crystal & case & functional & remark & C_Q(¹⁷O) [MHz] & EFG tensor asymmetry \\
\hline
low-density amorphous InGaZnO4 (4.75 g/cm³) & O atom (bonded to 1 In and 2 Ga; 3.76 Å from the defect) at an O vacancy (charge +2; the missing O was bonded to 1 In, 1 Ga and 1 Zn; nearest metals Zn at 2.0 Å, In at 2.3 Å, Ga at 2.9 Å, Zn at 3.2 Å and Ga at 3.3 Å) & r2SCAN & such values missed their lab check; a learned potential made the glass & 4.39 & 0.30 \\